Hf2GaN (P63/mmc), dilute Re solute
functional: r2SCAN meta-GGA
heat of solution of Re: 0.68 eV
heat of solution of Re at saturation: 1.04 eV
change of volume by one atom of Re: 0.1 Å³